Calculated properties

1. TiNb4Mo5 (P4/mmm): DFT (LDA) (remark: doubtful: it includes the strain energy of another functional's geometry) E_form -0.1 eV atom⁻¹
2. Cd5SnS5Se (P3m1): DFT (LDA) (remark: doubtful: it includes the strain energy of another functional's geometry) E_form -0.6 eV atom⁻¹
3. LaRuGe2 (P21/m): MS-B86bl (remark: doubtful: it includes the strain energy of another functional's geometry) E_form -0.7 eV atom⁻¹
4. Ca2MgCo2 (Immm): DFT (PBEsol) E_form 0.2 eV atom⁻¹